| formula | symmetry | case | method | remark | result |
|---|---|---|---|---|---|
| beta-Ga2O3 | C2/m | Be on Ga's site next to Zr on Ga's site, charge +1, spin 1/2, on the Ga site with 4 O at a mean 1.84 Å and the Ga site with 6 O at a mean 2.00 Å, about C1 symmetry, nucleus: Zr with 6 O at 2.02 to 2.16 Å, part of the defect, 4.69 Å from the atom with the most spin | HSE06 | - | quadrupolar coupling constant of ⁹¹Zr -29.3 MHz; η 0.50; net spin within the atom's Voronoi cell 0.000 electrons |
| oxidation of SiH(SiH3)F-SiH3 (a cluster analogue of silicon) at its Si-Si linkage by H2O2 plus HCl in aqueous media | - | 3 extra waters included explicitly, relative to the preassociated etchant at 1 M, multistep oxidation path | ωB97M-V/C-PCM//B3LYP-D4 | this method missed its lab check; in ωB97M-V/SMD it lies below a neighboring minimum, so is no barrier from that side | first transition-state free energy with respect to infinitely separated reactants (silicon–oxygen bond formation and hydrogen transfer, 25 °C) 68.8 kJ/mol |
| Si(111):H (1 H per top Si) | - | etch step (*Si)3Si(CH3) + HCl(g) → (*Si)2SiCl(CH3) + *SiH (HCl breaking the Si-Si back bond), A_cell = 1.15 nm² | HSE06-D3(BJ)//r²SCAN+rVV10 with a CCSD(T) cluster correction | r2SCAN+rVV10 missed its lab check on barriers; a lower path may exist | energy barrier from the adsorbed reactants to the transition state 2.11 eV; energy of the transition state with respect to the infinitely separated reactants 1.96 eV; reverse barrier 1.68 eV; overall reaction barrier, taken as the greatest climb from any state to one after it 2.11 eV |
| amorphous SiO_x (x = 1.75) in a supercell of composition Si40O70 | - | reaction Si-Si + NH3 → Si-NH2 + H-Si of one molecule with one Si-Si bond, lowest located in a site search for this bond type | rev-vdW-DF2 on r²SCAN+rVV10 geometries | the same calculation in r2SCAN+rVV10 missed its lab check on reaction energies; the glass is a bond-switching model | energy change on reaction, starting from the free gas and the gas-free glass (negative when favoured) -0.69 eV |
| F-43m InSb containing 4.5×10²⁰ cm⁻³ of Be_In defects (3.12% of In sites) | - | non-SOC calculation, ordered array of charge-neutral dopants, undoped r2SCAN+rVV10 cell parameters | r2SCAN | not checked against measurements | computed undoped host band gap 0.106 eV |
| bare Ta(110) | - | ordered monolayer of the carboxylic acid C13H23F3O2 (R-COOH → RCOO* + ½ H2, R = 12,12,12-trifluorododecyl), 3.26 molecules per nm², 1 per cell | optB88-vdW on rev-vdW-DF2 geometries | not checked against measurements; a carboxylate has bent over, and binds through its carbon too | SAM formation energy per molecule vs the unfunctionalized surface and gas-phase precursor (negative if exothermic) -5.16 eV |
| 4H-SiC | - | chlorine-for-carbon substitution neighboring a phosphorus-for-carbon substitution (Cl_C–P_C), 4H polytype, charge -1, spin 1/2, on the hexagonal site of C and the quasi-cubic site of C, about C1 symmetry, nucleus: C with 4 Si at 1.83 to 1.89 Å, 1.83 Å from the atom with the most spin | DD-PBE0 on HSE06 geometries | probably depends on the cell's size | isotropic ¹³C hyperfine coupling constant 28.6 MHz; axial component b of the carbon-13 hyperfine tensor (A∥ = a + 2b) 1.81 MHz; net spin within the atom's Voronoi cell 0.029 electrons |
| gaseous AsOCl | - | name: chlorooxoarsenic | G0W0@ωB97X-D3(BJ)//ωB97X-D3(BJ) | - | vertical ionization energy from occupied level 1 (counted from the HOMO, degenerate levels as one) 11.1 eV; vertical ionization energy from occupied level 2 (counted from the HOMO, degenerate levels as one) 11.9 eV; vertical ionization energy from occupied level 3 (counted from the HOMO, degenerate levels as one) 13.4 eV; vertical ionization energy from occupied level 4 (counted from the HOMO, degenerate levels as one) 13.6 eV; vertical ionization energy from occupied level 5 (counted from the HOMO, degenerate levels as one) 14.4 eV; vertical ionization energy from occupied level 6 (counted from the HOMO, degenerate levels as one) 19.0 eV |
| monoclinic HfO2 | - | indium-for-hafnium substitution neighboring a nitrogen-for-oxygen substitution (In_Hf–N_O), charge +3, spin 1/2, on the O site with 3 Hf at a mean 2.08 Å, about C1 symmetry, nucleus: Hf with 7 O at 2.03 to 2.31 Å, 3.1 Å from the atom with the most spin | HSE06 | - | net spin within the atom's Voronoi cell 0.009 electrons; PAW-sphere s spin population of the atom 0.001 electrons; PAW-sphere p spin population of the atom 0.001 electrons; N_d↑ − N_d↓ in the atom's PAW sphere 0.006 electrons |
| W(110) + 0.5 ML O (2×1, 3-fold hollow) + 7.1 F(ads) per nm² | - | 1.13 nm² slab cell | r²SCAN+rVV10 | a rebuilt layer, which a real surface needn't reach; from a provisional projection | ICOHP before modification, averaged over the intact back bonds to the O and W neighbors of surface W that goes on to bind 2 added F -2.71 eV; post-modification mean ICOHP of intact back-bonds to O and W at surface W sites with 2 added F -2.37 eV |
| bare, unpassivated (110) GaAs | - | C atom (bonded to H and 2 C) of intact adsorbed hexafluoroacetylacetone (enol), surface concentration Γ = 0.74 nm⁻² | HSE06 ΔSCF on r²SCAN+rVV10 geometries | not checked against measurements | C 1s core-level shift (CLS) referenced to C bonded to H and 2 C atoms in gas-phase hexafluoroacetylacetone (Hhfac) -2.81 eV |
| gas-phase oxidative addition Ir(EtCp)(CO) + Si2H6 → Ir(EtCp)(SiH3)2(CO) | - | - | ωB97X-D3(BJ) | - | length of the broken Si–Si bond at the product geometry 3.04 Å; Mayer bond index of the former Si–Si bond in the product 0.12; new Ir–Si bond length in the product 2.35 Å; Ir Hirshfeld charge (product) 0.04 e |
| Be | P63/mmc | sheared along [-12-10] on (10-10), cell otherwise free to relax | r2SCAN | - | normal strain ε_n across the shear plane at γ = 14.9% 2.9 %; normal strain ε_n across the shear plane at γ = 16.2% 3.4 %; normal strain ε_n across the shear plane at γ = 17.5% 3.8 % |
| a 2-atom W cluster on bare hexagonal La2O3(0001) | - | lowest form found, unreacted with the surface | PBEsol | the same calculation in r2SCAN+rVV10 missed its lab check | cluster binding energy per atom vs. separated adatoms on the surface (positive = bound) 1.50 eV; detachment energy of one atom to an isolated adatom 3.00 eV; ΔE per atom relative to bulk metal 4.45 eV; average binding energy per atom of the supported cluster, free-atom reference (positive = bound) 4.69 eV |
| silicon vacancy near the interface of SiO2 with the (001) surface of relaxed Si0.25Ge0.75 | - | 0.2 Å deep in the a-SiO2 layer measured from interface 1, bonded to 2 O and 2 Si | HSE06 | one site in one model; the defect moves or rebonds away from this site; includes a wider rearrangement of the stack; not converged with the cell's size; this method missed its lab check | effective U for charge state -1 -0.42 eV |
| bare Ge(100) in the p(2×2) buckled-dimer reconstruction | - | surface Ge atom (bonded to 3 Ge, and to O of the adsorbate; 0.7 Å below the adsorbate-free surface's top heavy atom) beside intact adsorbed EtCOOH, surface concentration Γ = 0.78 nm⁻² | r²SCAN ΔSCF on r²SCAN+rVV10 geometries | a 3p hole stands in for the 3d one | Ge 3d5/2 binding energy (referenced to the vacuum level of the adsorbate-free surface, calibrated to one measured line) 34.33 eV; Ge 3d5/2 chemical shift referenced to the substrate's own Ge 3d5/2 line 0.53 eV; ΔBE_initial(Ge 3d5/2) vs. substrate peak 0.34 eV; final-state term of ΔE_B(Ge 3d5/2) relative to the substrate peak 0.19 eV |
| a-In-Ga-O (cation ratio In:Ga = 1:5) | - | O atom (bonded to 3 Ga at 1.85 to 2.10 Å) (the lower in coupling of 2 such), quenched structure 6, no defects | LAK on r²SCAN geometries | such values missed their lab check; a learned potential made the glass | nuclear quadrupole coupling constant C_Q of ¹⁷O 4.11 MHz |
| CH3O* on Rh(211) at an EtCp precoverage of 1.7 nm⁻² | - | slab cell with a surface area of 1.78 nm² | rev-vdW-DF2 | - | closest O(ads)–Rh(surf) contact 2.07 Å; longest C–H bond in the adsorbed species 1.11 Å; d(C–O) in the adsorbate 1.43 Å |
| amorphous In-Ga oxide (In:Ga = 2:1) | - | O atom (of a hydroxyl; neighbours In at 2.11 Å (which has 5 O), Ga at 2.18 Å (5 O), In at 2.29 Å (5 O); H at 0.978 Å; 0.98 Å from the defect) at interstitial H (charge -1; as a hydroxyl; nearest metals Ga at 2.5 Å, In at 2.6 Å, In at 2.7 Å, Ga at 2.8 Å and In at 3.5 Å) | r²SCAN ΔSCF | a learned potential made the glass; it may ionize in a larger cell; metals trap two of the electrons, and in HSE06 such forms are almost never as stable as charge +1; without the cell's charged background, about 0.2 eV higher per unit of positive charge | O 1s core-level shift (CLS) from the mean O binding energy in the pristine film 1.55 eV |
| Ni3Al | Pm-3m | randomly placed Ni vacancies, 5.8 per 100 lattice sites, or 8% of the Ni sites, begun with parallel moments, atoms at rest, averaged over directions | r²SCAN + Kubo-Greenwood on PBEsol geometries | the extrapolation to zero broadening is over 20% unsure; spin-orbit coupling, which is left out, would probably raise it; any ferromagnetism of this host is weak, and may not be real; this functional tends to overestimate metals' moments | spin-up residual resistivity (spin parallel to the initial moments) 56 uOhm cm; spin-down residual resistivity (spin antiparallel to the initial moments) 130 uOhm cm |
| intermediate in the oxidative addition reaction Ru(CH2CHCH2)2 + Si2H6 → Ru(CH2CHCH2)2(SiH3)2 in the gas phase | - | in the singlet state, with the new bonds and those yet to be cleaved | ωB97X-D3(BJ) | - | Si···Si separation for the bond broken by the reaction 2.25 Å; Mayer index for the Si–Si bond that undergoes scission 0.98; r_Ru–Si (bond formed during the reaction) 2.51 Å; Mayer bond order of the new Ru–Si bond made by the reaction 0.47 |
| nitrogen vacancy near the interface of (0001)-oriented Al0.25Ga0.75N with Al2O3 | - | 1.5 Å from the Al2O3/Ga-face Al0.25Ga0.75N(0001) interface (interface 1), on the Al0.25Ga0.75N side | HISS | one site in one model; one charge is only metastable; the defect moves or rebonds away from this site; the same calculation in HSE06 missed its lab check | trap energy E_T − E_V for the +1/0 transition, with respect to the Al0.25Ga0.75N valence band 4.78 eV |
| reaction Ru(CH2CHCHCH2)(PhEt)* → Ru(CH2CHCHCH)(PhEt)* + H* on Ru(0001) precovered with 0.6 PhEt per nm² | - | 1.59 nm² cell, PhEt: ethylbenzene | rev-vdW-DF2 | - | absolute value of the transition-state imaginary frequency, frozen slab 748 1/cm; zero-point energy contribution to the forward activation barrier -0.14 eV |
| a-In-Zn-O (cation ratio In:Zn = 1:2) | - | Zn atom (bonded to 4 O; to 5 O without the defect; 3.70 Å from the defect) at an O vacancy holding one H (charge -1; as H on metal; the missing O was bonded to 3 In and 2 Zn; nearest metals In at 1.8 Å, Zn at 2.1 Å, In at 2.3 Å, In at 2.8 Å and Zn at 2.9 Å) | LAK on r²SCAN geometries | such values missed their lab check; a learned potential made the glass; it may ionize in a larger cell; metals trap two of the electrons, and in HSE06 such forms are almost never as stable as charge +1 | nuclear quadrupole coupling constant C_Q of ⁶⁷Zn -19.9 MHz |